Computed values

## W₂NiLi₂O₈ [P1̄]
HSE06 results
high-frequency dielectric constant: 4.18
refractive index: 2.05
optical birefringence: 0.100
reflectance R (hν < E_g): 0.118
optical polarizability: 16.5 Å³ per formula unit

## RhAuF₆ [R3̄]
HSE06 results
high-frequency dielectric constant: 7.06
refractive index: 2.66
optical birefringence: 0.279
reflectance R (hν < E_g): 0.205
optical polarizability: 16.6 Å³ per formula unit

## NiCuF₄ [P2₁/c]
HSE06 results
high-frequency dielectric constant: 2.50
refractive index: 1.58
optical birefringence: 0.043
reflectance R (hν < E_g): 0.051
optical polarizability: 5.35 Å³ per formula unit

## calcium ferrite-type Al₂MgO₄ [Pnma]
HSE06 results
high-frequency dielectric constant: 3.07
refractive index: 1.75
optical birefringence: 0.011
reflectance R (hν < E_g): 0.075
optical polarizability: 5.83 Å³ per formula unit
expt.: Al2MgO4 (Fd-3m): electronic permittivity 3 (square of refractive index); Al2MgO4 (spinel, Fd-3m): refractive index 1.72 (visible light)